Computed values

compound; symmetry; system; theory; result
Zr4MoC4; I4/m; -; r2SCAN meta-GGA; "crystal density 6.85 g/cm³; decomposition energy (negative if stable) 126 meV atom⁻¹; crystal binding energy relative to isolated atoms 7.30 eV atom⁻¹; density of states at the Fermi energy 0.40 per eV per atom"
orthorhombic Sr2La2O5; No. 63; -; DFT (PBEsol); "crystal density 5.76 g/cm³; decomposition energy (negative if stable) 57 meV atom⁻¹"
B6As; R-3m; -; r2SCAN+rVV10; "highest zone-centre vibrational wavenumber excluding the longitudinal-optical (LO) shift 1028 1/cm; frequency of the most intense Raman mode in the 700–1400 cm⁻¹ range 981 1/cm; scattering efficiency S of the strongest band at Raman shifts from 700 to 1400 cm⁻¹ 452.2 10⁻⁹ per cm and steradian; peak area of the strongest Raman mode in the 700–1400 cm⁻¹ region normalized to the area of the entire spectrum 26 %; differential Raman cross-section per unit volume summed over all non-LO lines between 700 and 1400 cm⁻¹ 1009.0 10⁻⁹ per cm and steradian"
orthorhombic BaLaCuS3; No. 62; temperature: 300, mass of: Cu, mass: 190.0; Boltzmann equation in the hybrid HSE06, with Cu's mass set to 190; "proportion of lattice thermal conductivity due to interband phonon tunnelling at 300 K (Boltzmann transport, HSE06, modified mass for one element) 13.81 %; relative contribution of four-phonon processes to the scattering of heat-carrying modes at 300 K, from the HSE06 Boltzmann transport equation with the atomic mass of one element modified 6.7 %; Λ50% of κL accumulation (300 K, BTE, HSE06, one element's mass changed) 27.2 nm; a-axis lattice thermal conductivity at 300 K (BTE, HSE06, atomic mass of one element modified) 1.23 W m-1 K-1; b-axis lattice thermal conductivity κ_lat at 300 K with mass substitution on one element (HSE06, phonon BTE) 1.74 W m-1 K-1; lattice thermal conductivity along the c axis at 300 K (BTE, HSE06) with the atomic mass of one element altered 1.19 W m-1 K-1"
monoclinic Sr2TmBiO6; No. 14; (001) surface plane; r2SCAN meta-GGA; surface energy 1.17 J m-2
orthorhombic Ca3Ga3Al; No. 44; -; r2SCAN meta-GGA; total magnetic moment per atom 0.00 Bohr magnetons per atom
orthorhombic MgZnTeSe; No. 29; temperature: 900, bands: hse06, carriers: electrons, doping: 19; perturbation theory (r2SCAN); electronic contribution to the dielectric constant as entered in AMSET 5.8
Sr2CaTeO6; P21/c; -; r2SCANh; "calculated minimum direct band gap 5.42 eV; crystal density 5.27 g/cm³; decomposition energy (negative if stable) -40 meV atom⁻¹"
chalcopyrite MgSnP2; -; -; PBEsol, with HSE06's band energies; "weighted hole mobility μ(m*_DOS/me)^(3/2) 75 cm2/V·s; hole mobility perpendicular to the c axis in a tetragonal, trigonal or hexagonal crystal 120 cm2/V·s"
monoclinic Ti4TaIr; No. 12; -; r2SCAN meta-GGA; "crystal density 9.59 g/cm³; decomposition energy (negative if stable) 20 meV atom⁻¹; crystal binding energy relative to isolated atoms 6.03 eV atom⁻¹; density of states at the Fermi energy 1.08 per eV per atom"
AgMg2GaS4; Pmn21; (120) surface; r2SCAN meta-GGA; surface energy 0.53 J m-2
HgGa4Sb4Te; R3m; temperature: 300; Boltzmann equation in the hybrid HSE06; "mean relative phonon linewidth at 300 K (BTE, HSE06) 1.70 %; relative weight of the Wigner coherence term in κ_lat at 300 K (BTE with the HSE06 hybrid functional) 1.94 %"